Calculated properties

compound  symmetry  theory  remark  result
W₂Zr₅Y₄C₈  No. 12  r2SCAN  -  ρ 6.78 g/cm^3; cohesive energy (E_coh) 7.04 eV/atom; DOS at the Fermi level 0.368 per eV per atom
LaY2N3  P4/nmm  r2SCAN  -  bulk elastic modulus 126 GPa
CaSrBaH₂S₂(112) slab  No. 107  r2SCAN  -  surface energy per unit area 0.57 J/m^2
Y₄Ca₅Ge₁₀  No. 6  r2SCAN  -  atomic volume 23.4 Å^3/atom
Cd₃Mg₂Se₅  No. 119  r2SCAN+rVV10  -  ρ 4.73 g/cm^3; energy above the convex hull of competing phases 12 meV per atom; cohesive energy (E_coh) 3.13 eV/atom
Gd2Ge2O7  Fd-3m  HSE06  -  theoretical minimum direct band gap 5.02 eV
3R-GaSe  -  rev-vdW-DF2  -  net spin moment 0.00 μB per atom
CuTmBaS₃  No. 63  HSE06  4f levels left out  theoretical band gap 2.08 eV
Sc6Mg6ReAu11Sn12  Pm  r2SCAN  -  E_f -0.56 eV/atom
Sc₃LuO₆  No. 206  HSE06  -  theoretical band gap 5.51 eV
InTiRh₂  No. 12  PBEsol  -  ρ 9.99 g/cm^3; DOS at the Fermi level 0.30 per eV per atom
AlInO₃  No. 12  r2SCAN  -  E_f -2.54 eV/atom